Calculated properties

At the transition-state theory on ωB97M-V//r2SCAN+rVV10 with a CCSD(T) cluster correction level, the reaction O-SiH(NMe2)2* + N2O → O-Si(NMe2)2(OH)* + N2 (oxidant's insertion; following O-H* + SiH(NMe2)3 → O-SiH(NMe2)2* + HNMe2; the grafted Si is bonded to one O of the surface) on OH-terminated α-cristobalite SiO2(101), 4.9 single SiOH/nm² (1.63 nm² cell) (remark: not checked against measurements) shows a lg(k/s⁻¹), adsorbed state → TS, at 300 °C of -6.7 and a lg(k/s⁻¹), adsorbed state → TS, at 400 °C of -3.8.